First-principles data

RPBE on rescaled rev-vdW-DF2 geometries run on Nb in place of one Ti atom 2.2 Å below the TiN(100) surface (remark: the same calculation in rev-vdW-DF2 missed its lab check on pure metals; run without spin, though it may be magnetic) finished: substitution energy E_sub (Nb on the Ti site, elemental solid reference states) = 1.41 eV
rev-vdW-DF2 run on Ni(111)-mediated cleavage SiHN(CH₂CH(CH₃)(O))(CH₃)₂_ads → dmap_ads + SiH_ads, dmap: 1-dimethylamino-2-propoxide (remark: this method missed its lab check) finished: forward barrier E_a,fwd, referenced to the adsorbed reactant = 0.27 eV
HSE06 on r2SCAN geometries run on amorphous In-Ga-Zn oxide (In:Ga:Zn = 2:3:1), O atom (bonded to 1 In, 1 Ga and 2 Zn; 3.20 Å from the defect) at an O vacancy with one H 3.9 Å away (charge -1; as H on metal; the missing O was bonded to 1 In, 2 Ga and 1 Zn; the metals nearest to the vacant site are Zn at 1.5 Å, Ga at 1.8 Å, Ga at 2.1 Å, Zn at 2.6 Å and In at 3.6 Å) (remark: such values missed their lab check; a learned potential made the glass; metals trap two of the electrons, and in HSE06 such forms are almost never as stable as charge +1) finished: C_Q(¹⁷O) = 4.71 MHz
ωB97M-V//PBE0-D3(BJ) run on gas-phase reaction [ZnMe(OH)]2 → 2 ZnMe(OH) (remark: not checked against measurements) finished: ΔG (700 K, 1 bar) = 20 kJ mol⁻¹
DFT (r2SCAN) run on amorphous In-Ga oxide (In:Ga = 1:5), Ga atom (bonded to 5 O; 3.48 Å from the defect) at interstitial H (charge -1; as H on metal; nearest metals Ga at 1.6 Å, In at 2.1 Å, Ga at 3.0 Å, Ga at 3.0 Å and Ga at 3.3 Å) (remark: not checked against measurements; a learned potential made the glass; usually not the lowest form at this charge; without the cell's charged background, about 0.2 eV higher per unit of positive charge; with the core hole its sign may differ) finished: ΔE_B(Ga 1s, initial state) with respect to the pristine-film Ga average = -0.22 eV, defect-induced initial-state shift in the Ga 1s binding energy of the same atom = 0.05 eV
DFT (r2SCAN) run on a Si dangling bond (backed by two C and one O) near the interface of SiO2 on 3C-SiC(001), 0.7 Å into the 3C-SiC from interface 1, total charge 0, reaction: Si• + H2 → Si-H + H (remark: one path at one site in one model; the end is hardly a minimum; the same calculation in HSE06 missed its lab check) finished: energy of the transition state relative to the final state = 0.02 eV, energy of reaction (final minus initial state) = 0.67 eV
RPBE at r2SCAN's lattice run on ZnTe in F4̄3m, Cl_Te-V_Zn associate, charge -1, C3v symmetry finished: average Cl–Zn bond length (3 bonds of the defect Cl, 64-site supercell, single k-point) = 2.576 Å
hybrid DFT (HSE06) run on O vacancy near an interface of the ZrO₂/SiO₂/Si(001) stack, 0.1 Å into the amorphous ZrO2 from interface 3, the second interface of SiO2 with ZrO2, at a site bonded to 1 Si + 2 Zr (remark: one site in one model; one charge is only metastable; this method missed its lab check; includes rebonding) finished: ΔQ = (Σ m_i ΔR_i²)^½ between charge states +1 and 0 = 9.0 amu^½ Å
optB88-vdW//rev-vdW-DF2 run on bond scission in MoBr₂* yielding MoBr* + Br* on hexagonal MoSi₂(101̄1) terminated by Si atoms (remark: this method puts whole depositions too far uphill; the surface itself rearranges) finished: Δ_rE for separately adsorbed species = -0.36 eV
PBE0-D3(BJ) on r2SCAN+rVV10 geometries run on glassy GeSe₂, reaction Ge-Se + HCl → Ge-Cl + H-Se of one molecule with one Ge-Se bond, at one 2.38 Å bond picked as typical, with the attacked Ge bonded to 4 Se, and the leaving Se to 2 Ge at an angle of 80° to the bond (remark: a learned potential made the glass) finished: calculated E_LUMO − E_HOMO at Γ for the starting cell without the molecule = 2.39 eV, calculated Γ–Γ gap of the periodic cell at the reactant-complex geometry = 2.39 eV, calculated Γ-point band gap of the product supercell = 2.39 eV
hybrid DFT (HSE06) run on near-interface V_As in a pseudomorphic In₀.₅Al₀.₅As/In₀.₅Ga₀.₅As(001) heterostructure, 5.1 Å into the In0.5Al0.5As from interface 1, at a site bonded to 2 Al + 2 In (remark: one site in one model; this method missed its lab check) finished: isotropic HFCC (27Al) of the atom with the largest spin population, charge state -2 = 273.5 MHz
RPBE on rescaled r2SCAN geometries run on ScAl in Pm-3m, free-standing 0.78 nm diameter [110] nanowire, 12 atoms per repeat, as Al6Sc6 (remark: not checked against measurements) finished: energy ΔE above the bulk crystalline phase (T = 0 K) = 0.860 eV per atom, excess energy per unit nominal surface area at 0 K = 1.38 J m⁻²
ωB97X-D3(BJ) run on gas-phase ligand-exchange reaction ReF₆ + AlCl₃ → ReClF₅ + AlCl₂F finished: transition-state entropy at 298 K and 1 bar (relative to the separated reactants, doublet path, step 1 of 2) = -164.6 J/(mol K), zero-point contribution to the transition-state enthalpy (relative to the separated reactants, doublet path, step 1 of 2) = 6.8 kJ/mol
LAK on r2SCAN geometries run on a-InZnO (In:Zn = 5:1), In atom (bonded to 5 O; 2.85 Å from the defect) at an O vacancy holding one H (charge -1; as H on metal; the missing O was bonded to 3 In; nearest metals In at 1.7 Å, In at 2.0 Å, In at 2.3 Å, In at 2.9 Å and Zn at 3.4 Å) (remark: such values missed their lab check, which had only other elements; a learned potential made the glass; the structure isn't a minimum in HSE06; it may ionize in a larger cell; metals trap two of the electrons, and in HSE06 such forms are almost never as stable as charge +1) finished: ¹¹⁵In NMR quadrupolar coupling parameter C_Q = -166 MHz
DD-PBE0 on HSE06 geometries run on monoclinic HfO₂ in P2₁/c, Lu_Hf-Zr_Hf associate, charge 0, spin 1/2, about C1 symmetry, nucleus: O with 2 Hf at 2.11 to 2.21 Å and 1 Lu at 2.25 Å, with the most spin finished: isotropic hyperfine interaction with the oxygen-17 nucleus = -40.8 MHz, electron–nuclear dipolar coupling constant T for ¹⁷O (A∥ = A_iso + 2T) = -117 MHz, quadrupolar coupling constant χ of oxygen-17 = -13.9 MHz, site spin magnetisation (Voronoi-cell integration) = 0.781 electrons
DFT (r2SCAN) run on amorphous InGaZnO4 (cooled at 270 K/ps), O atom (bonded to 2 In and 1 Zn; to 2 In and 1 Ga without the defect; 2.59 Å from the defect) at an O vacancy with one H 4.0 Å away (charge -1; as H on metal; the missing O was bonded to 2 In and 1 Ga; the metals nearest to the vacant site are Zn at 1.7 Å, In at 2.0 Å, In at 2.5 Å, Zn at 3.0 Å and Ga at 3.5 Å) (remark: such values missed their lab check; a learned potential made the glass; it may ionize in a larger cell; metals trap two of the electrons, and in HSE06 such forms are almost never as stable as charge +1; the sign means little, as η is near 1) finished: C_Q(¹⁷O) = -2.26 MHz, electric-field-gradient (EFG) asymmetry η = 0.93
RPBE//rev-vdW-DF2 run on step HI* → H* + I* on the Si-terminated CoSi₂(111) surface with an I precoverage of 7.2 nm⁻², 1.12 nm² cell (remark: not checked against measurements) finished: Δ_rE for separately adsorbed species = -0.37 eV
harmonic transition-state theory on rev-vdW-DF2 run on AlCl₂F* → AlClF* + Cl* over the clean Al-terminated D023-ZrAl₃(110) surface (remark: this method missed its lab check on barriers) finished: base-10 logarithm of the forward reaction rate constant in s⁻¹ at 200 °C = 10.7, base-10 logarithm of the forward reaction rate constant in s⁻¹ at 300 °C = 11.1, base-10 logarithm of the forward reaction rate constant in s⁻¹ at 400 °C = 11.3, log10 of the reverse rate coefficient in s⁻¹ per surface site at 300 °C, for unit coverages of the reacting species = 11.3, log10 of the reactive uptake coefficient per gas-surface collision at T = 300 °C = 0.0
LAK on r2SCAN geometries run on a-GaZnO (Ga:Zn = 1:1), O atom (bonded to 1 Ga and 3 Zn; 3.88 Å from the defect) at interstitial H (charge -1; as H on metal; nearest metals Zn at 1.7 Å, Zn at 1.7 Å, Ga at 2.6 Å, Ga at 3.0 Å and Zn at 3.4 Å) (remark: such values missed their lab check; a learned potential made the glass; the structure isn't a minimum in HSE06; usually not the lowest form at this charge) finished: C_Q(¹⁷O) = -3.33 MHz
DD-PBE0 on HSE06 geometries run on alpha-Al2O3 in R-3c, Nb on Al's site, charge 0, spin 1, about C3 symmetry, nucleus: Al with 6 O at 1.84 to 1.98 Å, 3.57 Å from the atom with the most spin, mean of 3 alike finished: site spin magnetisation (Voronoi-cell integration) = 0.003 electrons
RPBE run on CsCl-type RuAl bicrystal with Ru-for-Al substitution at its Σ5 (210)[001] symmetric tilt boundary, 0.84 solute atoms per nm² (remark: not checked against measurements) finished: lowest segregation energy relative to the same kind of site in bulk RuAl (negative if bound) = -0.65 eV
r2SCAN+rVV10 run on one Sc atom on suspended single-layer 1H-WSe₂ with a vacancy cluster of one W plus three nearest-neighbour Se atoms, cut from the top face, where it lands from below (remark: this method missed its lab check) finished: Δz from the sheet mid-plane (positive upward) = -1.19 Å
RPBE on r2SCAN geometries run on TiB2 in P6/mmm, Zr migration by the vacancy mechanism, on Ti's site, paired with a vacancy of Ti (remark: not checked against measurements; activation energies built on it missed their lab check) finished: in-plane migration barrier, (001) plane = 6.14 eV, upper bound on the migration barrier for three-dimensional diffusion = 10.49 eV, peak energy of the highest impurity–vacancy exchange step, measured from the most strongly bound impurity–vacancy pair = 6.14 eV
r2SCAN ΔSCF on r2SCAN+rVV10 geometries run on α-cristobalite SiO₂ (101) with silanol number α_OH = 4.9 nm⁻² (single silanols), N atom (in C9H16HfN2; bonded to 2 C and Hf; accepting an H bond from O) of the adsorbed product of the step O-Hf(C5H5)(NMe2)2* + H → O-Hf(C5H5)(NMe2)(NMeCH2)* + H2 (earlier: HfCp(NMe2)3 binds at O-H and loses NMe2 as HNMe2), coverage 0.61 per nm² (remark: not checked against measurements; the product may have lower forms) finished: core-level shift of N 1s, referenced to N bonded to 2 C and Hf in isolated HfCp(NMe2)3, mean of 3 such atoms = 0.63 eV, initial-state N 1s chemical shift relative to N bonded to 2 C and Hf in gaseous HfCp(NMe2)3, averaged over 3 such sites = 1.14 eV, final-state (screening) part of the N 1s shift relative to N bonded to 2 C and Hf in gaseous HfCp(NMe2)3, a mean over 3 such atoms = -0.51 eV
r2SCAN+rVV10 run on NH₂/NH-terminated β-Si₃N₄(0001) (6.0 and 6.0 nm⁻², respectively), reaction N-H* + SiH3(NEt2) → N-SiH3* + HNEt2 (first ligand exchange), 1.50 nm² cell finished: saddle-point distance R(H···N) of the bond formed in the reaction = 1.25 Å, saddle-point distance R(Si···N) of the bond formed in the reaction = 2.03 Å, TS bond length of the scissile N-H bond = 1.35 Å, TS bond length of the scissile Si-N bond = 1.91 Å, lower limit on ν_i of the TS imaginary mode = 1224 1/cm
RPBE//rev-vdW-DF2 run on overall deposition reaction MoF₆(g) + 3/2 Si₂H₆(g) → Mo(s) + 3 SiF₂(g) + 9/2 H₂(g) (remark: this method missed its lab check, putting depositions too far uphill) finished: ZPE-uncorrected reaction energy (electronic energies only) = -1.70 eV, Gibbs free energy change at 200 °C for gaseous reactants and products each at 1 bar = -5.18 eV, Gibbs free energy change at 300 °C for gaseous reactants and products each at 1 bar = -5.84 eV, Gibbs free energy change at 400 °C for gaseous reactants and products each at 1 bar = -6.50 eV
harmonic transition-state theory on rev-vdW-DF2 run on splitting of chemisorbed SiF₂N(CH₃)₂ into adsorbed SiFN(CH₃)₂ and a fluorine adatom on Si-terminated Mo₅Si₃(110) (remark: this method missed its lab check on barriers) finished: base-10 logarithm of the forward reaction rate constant in s⁻¹ at 200 °C = 5.3, base-10 logarithm of the forward reaction rate constant in s⁻¹ at 300 °C = 6.9, base-10 logarithm of the forward reaction rate constant in s⁻¹ at 400 °C = 8.0, log10 of the reverse rate coefficient in s⁻¹ per surface site at 300 °C, for unit coverages of the reacting species = 8.9
HSE06 on r2SCAN geometries run on amorphous In-Ga oxide (In:Ga = 2:1), In atom (bonded to 6 O at 2.12 to 2.32 Å), defect-free, quenched sample 3 (remark: such values missed their lab check, which had only other elements; a learned potential made the glass) finished: ¹¹⁵In NMR quadrupolar coupling parameter C_Q = -241 MHz
r2SCAN with HSE06 band edges run on rhombohedral TiBaO₃, Niᵢ defect, in the growth that favours it most, with chemical potentials relative to the elements of 0 eV for Ni (remark: a lower state may be missing; not checked against measurements) finished: ΔE_f(q = +4) with the Fermi energy at the VBM = -3.78 eV, ΔE_f(q = +3) with the Fermi energy at the VBM = -3.25 eV, ΔE_f(q = +2) with the Fermi energy at the VBM = -2.25 eV, ΔE_f(q = +1) with the Fermi energy at the VBM = 0.60 eV, ΔE_f(q = 0) with the Fermi energy at the VBM = 4.35 eV, defect formation energy with E_F halfway between the VBM and CBM = 1.71 eV
r2SCAN on r2SCAN+rVV10 geometries run on (111) facet of In₂O₃ in the bixbyite structure, hydroxylated to 3.4 bridging OH per nm², F atom (in F5Mo; bonded to Mo; accepting an H bond from O; one of 4 alike) of reacted MoF6 (split into F5MoO (with O from the slab, on In) and F (on In)), coverage 0.56 per nm² (remark: other products may be lower; less sure, as electrons probably drifted into a level that the hole pulls down) finished: Bader atomic charge q(F) in the core-hole final state, hole charge counted = 0.04 e, change in adsorbate Bader electron population from the ground state to the core-hole state (overestimates electron transfer) = 0.46
harmonic transition-state theory on optB88-vdW//rev-vdW-DF2 run on reaction AlH(CH₃)₂* → Al(CH₃)₂* + H* on Al/Ni-terminated NiAl(110) precovered with 3.0 (EtCp) per nm², 1.64 nm² cell (remark: the same calculation in rev-vdW-DF2 missed its lab check on clean surfaces' barriers; the layer rearranges into a higher form than its reference, and a lower one may exist) finished: base-10 logarithm of the forward reaction rate constant in s⁻¹ at 200 °C = 11.6, base-10 logarithm of the forward reaction rate constant in s⁻¹ at 300 °C = 11.9, base-10 logarithm of the forward reaction rate constant in s⁻¹ at 400 °C = 12.2, log10 of the reverse rate coefficient in s⁻¹ per surface site at 300 °C, for unit coverages of the reacting species = 13.0
optB88-vdW//rev-vdW-DF2 run on reaction Hf(CH3O)(MeCp)2(NH3)* → Hf(CH3O)(MeCp)2* + NH3* on Hf/N-terminated HfN(100) (remark: the same calculation in rev-vdW-DF2 missed its lab check) finished: forward barrier E_a,fwd, referenced to the adsorbed reactant = 1.03 eV